Task: estimate the transition-state theory on r2SCAN+rVV10 result for the etch step (*O)2(*S)SiF + H(g) → (*O)2SiHF + *S• (H• breaking the Si-S back bond, from the Si side; S in place of one of the site's O neighbours) on α-cristobalite SiO2(101) slab terminated by 4.9 single Si–OH groups per nm² of surface (1.63 nm² surface cell) (remark: this method missed its lab check on barriers; a lower path may exist; semilocal DFT tends to lower or remove radicals' barriers).
Answer: log10 of the rate of crossing the barrier in s⁻¹ (from the gas at 1 Torr, per free site, 25 °C) -2.2, log10 of the rate of crossing the barrier in s⁻¹ (from the gas at 1 Torr, per free site, 250 °C) 0.8 and log10 of the rate of crossing the barrier in s⁻¹ (from the gas at 1 Torr, per free site, 600 °C) 2.3

Task: estimate the transition-state theory on RPBE//r2SCAN+rVV10 result for the etch step (*Ge)GeH2Cl + H(g) → *Ge• + GeH3Cl(g) (H• breaking the last Ge-Ge back bond) on (111) surface of germanium with one H atop every top-layer Ge atom (1.25 nm² surface cell) (remark: r2SCAN+rVV10 missed its lab check on barriers; semilocal DFT tends to lower or remove radicals' barriers).
Answer: log10 of the rate of crossing the barrier in s⁻¹ (from the gas at 1 Torr, per free site, 25 °C) 1.8, log10 of the rate of crossing the barrier in s⁻¹ (from the gas at 1 Torr, per free site, 250 °C) 3.3 and log10 of the rate of crossing the barrier in s⁻¹ (from the gas at 1 Torr, per free site, 600 °C) 4.1